Calculated properties

Crystal; Case; Method; Remark; Transition-state energy relative to the separated reactants [eV]; Activation energy Ea referenced to the adsorbed state [eV]; ΔETS = ETS(with inhibitor) − ETS(without inhibitor), best site on each surface [eV]; Reaction energy from the separated reactants to the adsorbed products [eV]
clean (110) facet of W; "reaction Hf(NMe2)4 → C8H23HfN4* + H* (by C-H scission; Hf(NMe2)4 = tetrakis(dimethylamido)hafnium) at a full inhibitor layer of thiophene (bound by thiophene → C4H4S*; 2.7 per nm²), less one molecule per cell,, surface cell area 1.48 nm²"; rev-vdW-DF2//r2SCAN+rVV10; not checked against measurements; -0.29; 0.65; 2.75; -1.28